HfZrO4 (Pc), Au_Hf center, polar orthorhombic phase, Hf and Zr in alternate (001) planes, charge -2, spin 1/2, about C1 symmetry, nucleus: Hf with 7 O at 2.05 to 2.26 Å, 3.68 Å from the atom with the most spin / HSE06 / site spin magnetisation (Voronoi-cell integration) 0.003 electrons / d-orbital spin population in the atom's PAW sphere 0.002 electrons
unmodified iridium (111), ordered monolayer of the phosphonic acid C7H9O3P (R-PO(OH)2 → RPO3H* + ½ H2, R = benzyl), surface density 5.24 molecules per nm², 2 in each cell / BEEF-vdW on rev-vdW-DF2 geometries (remark: not checked against measurements) / WF of the uncoated surface 5.71 eV
Si, N_i–Bi_Si pair, net magnetization 1 μB (q = +1), 0 μB (q = 0) / r²SCAN + one-dimensional multiphonon theory with HSE06 coupling (remark: such values missed their lab check badly, and real capture can be far faster) / direct multiphonon-emission cross section for valence-band hole capture at 300 K, q = 0 5.6e-15 cm²
NH3* → NH2* + H* on Al/Ru-terminated RuAl(110) / rev-vdW-DF2 (remark: this method missed its lab check) / forward activation barrier from the adsorbed reactant 1.14 eV / apparent activation barrier, referenced to the gas-phase reactant 0.07 eV
amorphous Ga-Zn oxide (Ga:Zn = 1:1), O atom (bonded to 2 Ga and 1 Zn; 2.86 Å from the defect) at interstitial H (charge -1; as H on metal; nearest metals Zn at 1.7 Å, Zn at 1.8 Å, Ga at 3.0 Å, Ga at 3.1 Å and Ga at 3.1 Å) / r2SCAN (remark: such values missed their lab check; a learned potential made the glass; usually not the lowest form at this charge) / C_Q (e²qQ/h) of ¹⁷O 5.46 MHz / electric field gradient asymmetry parameter 0.51
alpha-Al2O3, Zn_Al–Ge_Al pair, charge -1, spin 1/2, about C3 symmetry, nucleus: O with 3 Al at 1.82 to 1.93 Å and 1 Ge at 2.07 Å, 2.07 Å from the atom with the most spin, mean of 3 alike / HSE06 (remark: this charge is never the stable one) / net p-electron spin within the atom's projector augmented-wave sphere 0.088 electrons
LaF3(0001), ligand transfer F* + AlCl2(CH3) → Cl* + AlFCl(CH3), which hands Cl to a top La atom (originally bonded to 9 F), 1.33 nm² cell / transition-state theory on r²SCAN+rVV10 (remark: this method missed its lab check on barriers; a higher saddle may lie on the way; a lower path may exist; other bonds change too; the products lie above the transition state) / base-10 logarithm of the forward rate constant in s⁻¹ at 150 °C, with the adsorbed state as the initial state 1.9 / base-10 logarithm of the forward rate constant in s⁻¹ at 250 °C, with the adsorbed state as the initial state 3.9 / base-10 logarithm of the forward rate constant in s⁻¹ at 350 °C, with the adsorbed state as the initial state 5.2
a-InGaZnO (In:Ga:Zn = 5:1:6), O atom (neighbours Zn at 1.94 Å (which has 3 O), Zn at 1.98 Å (4 O), Zn at 1.98 Å (4 O), In at 2.16 Å (5 O); 3.17 Å from the defect) at an O vacancy (charge +2; the missing O was bonded to 1 In and 2 Zn; nearest metals In at 2.2 Å, Zn at 2.7 Å, Zn at 2.8 Å, Zn at 2.8 Å and Zn at 3.0 Å), 1 eV broadening applied, energy calibrant: measured ZnO peak / r²SCAN with half a core hole (remark: not checked against measurements; a learned potential made the glass; includes a lasting rearrangement of the glass) / X-ray absorption cross-section σ at O K-edge peak 1 of 2 1.05 Mb / O K-edge XAS intensity at the top of peak 2 of 2 (as a cross section) 1.05 Mb
the gas-phase reaction RhHF2 → RhF + HF / CCSD(T)//PBE0-D3(BJ) (remark: not checked against measurements; a large T1 diagnostic; the program warned about an electronic state) / single-step enthalpy barrier at 298 K 80.2 kJ mol⁻¹
C (Fd-3m), Sb on C's site, charge 0, spin 1/2, about C3v symmetry, nucleus: C with 4 C at 1.54 to 1.55 Å, 4.37 Å from the atom with the most spin, mean of 3 alike / r²SCAN on HSE06 geometries (remark: the cell is far too small for this state; in a test radical the isotropic part was over 25% off the all-electron value) / ¹³C Fermi contact term a 29.3 MHz / dipolar ¹³C hyperfine coupling constant T (A∥ = a_iso + 2T) 0.06 MHz
a-InGaZnO (In:Ga:Zn = 3:2:1), O atom (bonded to 2 In, 1 Ga and 1 Zn; to 3 In, 1 Ga and 1 Zn without the defect; 3.92 Å from the defect) at interstitial H (charge -1; as a hydroxyl; nearest metals Ga at 2.3 Å, Ga at 2.5 Å, In at 2.6 Å, In at 3.1 Å and In at 3.2 Å) / r2SCAN (remark: such values missed their lab check; a learned potential made the glass; metals trap two of the electrons, and in HSE06 such forms are almost never as stable as charge +1; includes a lasting rearrangement of the glass) / C_Q (e²qQ/h) of ¹⁷O 2.57 MHz / electric field gradient asymmetry parameter 0.83
TaC (Fm-3m), Bi_Ta center, element-rich limits at μi = μi(pure element) or where a vacancy formation energy reaches zero, other compounds neglected / PBEsol on r²SCAN geometries (remark: not checked against measurements) / solution energy of Bi under Ta-rich conditions, relative to bulk Bi 6.86 eV / solution energy of Bi under C-rich conditions, relative to bulk Bi 6.43 eV